isolated neutral O–Rb diatomic system, pair energy minus the sum of the isolated-atom energies, lowest state found | scalar-relativistic ωB97M-V (remark: not checked against measurements) | V(r = 0.45 Å): 849.0 eV | V(r = 0.5 Å): 631.4 eV | V(r = 0.6 Å): 369.0 eV | V(r = 0.7 Å): 219.6 eV | V(r = 0.8 Å): 128.8 eV | V(r = 0.9 Å): 75.12 eV
isolated neutral Li–Fe diatomic system, pair energy minus the sum of the isolated-atom energies, lowest state found | scalar-relativistic LDA (remark: not checked against measurements) | V(r = 0.7 Å): 59.31 eV | V(r = 0.8 Å): 34.10 eV | V(r = 0.9 Å): 19.54 eV | V(r = 1 Å): 11.36 eV | V(r = 1.1 Å): 6.871 eV | V(r = 1.2 Å): 3.982 eV